At the DFT-PBEsol level, MgCd3S2Se2 in R3m shows an E_form of -0.72 eV atom⁻¹.
According to SevenNet-l3i5 (machine-learned potential), Li1 Lu1 Zn1 in P-62m, hexagonal (remark: without LO-TO splitting) has a highest optical phonon frequency at Γ of 427 cm⁻¹.
At the DFT-PBEsol level, N1 Ni1 Sn3 in Cmcm, orthorhombic shows a V/N of 17.1 A^3/atom.
At the DFT-PBEsol level, Ir1 Lu2 Ni3 in R-3m, rhombohedral shows an E_form of -0.61 eV atom⁻¹.
According to B3LYP, Ag1 Au1 C6 Cu1 Na3 in Cm, monoclinic has a v_t (polycrystal) of 2.304 km s⁻¹ and an elastic-constant Debye temperature T_D of 286.0 K.
At the PET-MAD-S 1.6 (machine-learned potential) level, Bi1 Cd1 Li2 Mg1 Sb1 in Pmm2, orthorhombic (remark: without LO-TO splitting) shows a highest optical phonon frequency at Γ of 312 cm⁻¹.
According to hybrid DFT (HSE06), ordered Al2CS0.5Se0.5 in I-4, tetragonal has a V/N of 15.8 A^3/atom.
At the DFT-PBEsol level, Po1 S3 Sr4 in Pm-3m, cubic shows an orientationally averaged effective hole mass (harmonic average) of 0.355 mₑ, an arithmetic mean of the Voigt and Reuss shear moduli of 28.76 GPa, a Hill-averaged Young's modulus of 71.06 GPa, a maximum zone-centre phonon frequency ω_max of the modelled cell of 190.0 cm⁻¹, an alloy formation enthalpy from the Fm-3m parent compounds SrPo and SrS of 124.8 meV per atom and an isotropic Poisson ratio (VRH) of 0.235.
According to DFT-PBEsol, magnesium chromate(VI) in Cmcm, orthorhombic has an arithmetic mean of the Voigt and Reuss shear moduli of 44.04 GPa, a Hill-averaged Young's modulus of 108.5 GPa, an isotropic Poisson ratio (VRH) of 0.231, a polycrystalline P-wave velocity of 6.263 km s⁻¹, a v_t (polycrystal) of 3.703 km s⁻¹ and an elastic-constant Debye temperature T_D of 532.1 K.
According to SevenNet-0+D3(BJ) (machine-learned potential), TlLiMg3O4 in Cm has a lowest Γ-point phonon frequency excluding acoustic modes (imaginary reported as negative) of -26.28 cm⁻¹.
According to hybrid DFT (HSE06), ordered BaZn2Al0.5Ga0.5Ge in Amm2, orthorhombic has a V/N of 22.2 A^3/atom.
According to DFT-PBEsol, Ag1 Au1 Ti4 in Cmmm, orthorhombic has an elastic-constant Debye temperature T_D of 322.9 K.